First-principles data

formula; case; functional; remark; mean length of the bonds involved in the stretch [angstrom]
amorphous SiO₂ surface with 4.1 OH groups per nm²; band of the symmetric C-H stretch of CH2 bonded to C and N (one mode per cell) at the reacting site after the step (O)2Hf(NEtMe)2* + H2O → (O)2Hf(NEtMe)(OH)* + HNEtMe (earlier: Hf(NEtMe)4 binds at O-H and loses NEtMe as HNEtMe, then the grafted group loses NEtMe as HNEtMe to another O-H), simulation cell of 1.5 nm²; PBEsol; "one small patch, and a learned potential made the glass; the product may have lower forms"; 1.110
β-Si₃N₄(0001) with NH₂ and NH coverages of 6.0 and 6.0 nm⁻²; "band of the Si-N stretch of NH2 bonded to Si (mixed with the motion of the slab's own bonds; 3 modes per cell) at the reacting site after the step N-H* + Hf(MeCp)2Me(OMe) → N-Hf(MeCp)2(OMe)* + CH4, simulation cell of 1.5 nm²"; rev-vdW-DF2; the product may have lower forms; 1.735
otherwise H-covered Si(110); "band of the symmetric Ge-Cl stretch of Cl bonded to Ge (mixed with the Ge-Si stretch of Si bonded to Ge and three Si; motion of the slab's own bonds; one mode per cell) at the reacting site after the step GeCl4(g) → GeCl3* + Cl* (at two bonded surface atoms (bare Si and bare Si)), 1.3 nm² cell"; rev-vdW-DF2; the product may have lower forms; 2.182